Calculated properties

amorphous InGaZnO4 with a low mass density of 5.24 g cm⁻³, O atom (neighbours Ga at 1.84 Å (which has 4 O), Ga at 1.89 Å (3 O), Zn at 1.99 Å (4 O); 2.87 Å from the defect) at an O vacancy (charge +1; the missing O was bonded to 2 Ga and 1 Zn; nearest metals Ga at 1.7 Å, Ga at 1.8 Å, Zn at 3.3 Å, Ga at 3.9 Å and In at 3.9 Å) | HSE06 on r²SCAN geometries (remark: a learned potential made the glass; this form is never the stable one in HSE06) | s contribution to the local spin moment in the PAW sphere 0.009 electrons | atomic p spin population (PAW sphere) 0.039 electrons